r2SCAN+rVV10 gives an Y3AsS2(100) slab (Immm) (7.9 Å film) a vacuum work function of 2.93 eV.
r2SCAN+SOC predicts that a PtRu6Nb5(001) slab (Immm) (6.3 Å film) has a vacuum work function of 4.71 eV.
PBEsol predicts that an Al2RhLa(110) slab (Cmcm) (11.8 Å film) has a vacuum work function of 4.33 eV.
HSE06 gives a CoIr(10-11) slab (R-3m) (6.8 Å film) (remark: doubtful: the cells may be in different spin or electronic states, so their differences needn't come from the stated change) a vacuum work function of 4.80 eV.
rev-vdW-DF2 gives an IrMn3(111) slab (Pm-3m) (8.2 Å film) (remark: doubtful) a vacuum work function of 5.28 eV.
HSE03 gives a Zr4Hf4Sc3(110) slab (Immm) (7.7 Å film) a vacuum work function of 4.25 eV.
r2SCAN gives a Mn3MoTi2(110) slab (P4/mmm) (6.2 Å film) (remark: doubtful) a vacuum work function of 4.54 eV.
optPBE-vdW predicts that a Cu2La2Mg(101) slab (P4/mbm) (5.2 Å film) has a vacuum work function of 2.96 eV.
r2SCAN+SOC gives a SnGe4C(100) slab (I-4m2) (7.6 Å film, hydrogen-capped) a vacuum work function of 4.04 eV.
LDA predicts that an Ir3Ru(10-10) slab (P63/mmc) (9.4 Å film) has a vacuum work function of 5.81 eV.
GAM predicts that an Al5NiRh2Ru2(110) slab (P4mm) (6.3 Å film) has a vacuum work function of 4.67 eV.
HSE06 gives an OsBeSi(110) slab (I4mm) (10.5 Å film) (remark: doubtful: the k-mesh, or the interpolation on it, may be too coarse) a vacuum work function of 4.48 eV.
rMS-RPBEl predicts that a GaCu2Y2(010) slab (C2/c) (10.8 Å film) has a vacuum work function of 3.17 eV.
r2SCAN gives the (101) surface of Ga2Sn2Bi (I4/mmm) (11.2 Å film) a vacuum work function of 4.30 eV.
Experimentally, Ti (P63/mmc) has a work function of 4.33 eV (approximate). SG4 predicts that an omega-phase Ti(10-11) slab (20.5 Å film) has a vacuum work function of 3.92 eV.
optPBE-vdW predicts that the (010) surface of Y8Zn2In (C2/m) (7.7 Å film) has a vacuum work function of 3.40 eV.
HSE06 predicts that a RuV2Ti(110) slab (F-43m) (8.5 Å film) has a vacuum work function of 4.57 eV.
PBEsol gives the (100) surface of VRuNiGa (I-4m2) (7.6 Å film) a vacuum work function of 4.77 eV.
r2SCAN+SOC predicts that an AuTi4C2As(11-20) slab (P-6m2) (6.2 Å film) has a vacuum work function of 3.82 eV.
LDA gives a PtZr2Si2(100) slab (P4/mbm) (12.7 Å film) a vacuum work function of 3.84 eV.
optB88-vdW gives an In8Ag3Au(111) slab (Pm-3m) (3.8 Å film) a vacuum work function of 4.36 eV.
r2SCAN+SOC predicts that an AgMgBaGe2(100) slab (I-4m2) (6.8 Å film) has a vacuum work function of 3.54 eV.
PBEsol gives an AlNiCo2(100) slab (I-4m2) (7.3 Å film) a vacuum work function of 4.79 eV.
r2SCAN+SOC predicts that an AlAg(100) slab (P4/mmm) (12.8 Å film) has a vacuum work function of 4.14 eV.
r2SCAN+rVV10 predicts that the (001) surface of TiVGe (P4/nmm) (14.0 Å film) has a vacuum work function of 3.41 eV.
MS-PBEl gives a SnIrTe4(010) slab (C2/m) (8.2 Å film) a vacuum work function of 4.65 eV.
PBEsol gives the (010) surface of Si2CGe (C2/m) (7.0 Å film) a vacuum work function of 4.83 eV.
PBEsol gives a Cu3Ba2O5(100) slab (Cmmm) (5.9 Å film) a vacuum work function of 3.65 eV.
As measured, Al (fcc, Fm-3m) has a work function of 4.41 eV ((001) face). mBEEF predicts that an Al(001) slab (P4132) (5.2 Å film) has a vacuum work function of 4.40 eV.
HSE06 predicts that a Ga6ZnCa2(110) slab (C2/m) (20.1 Å film) has a vacuum work function of 3.25 eV.
PBEsol predicts that a (101) film of ZrTiAg (about 10 Å thick, with Li for the outermost Ag) has a vacuum work function of 3.33 eV.
PBEsol gives the (100) surface of Pd2Au6Al (C2/m) (21.1 Å film) a vacuum work function of 5.06 eV.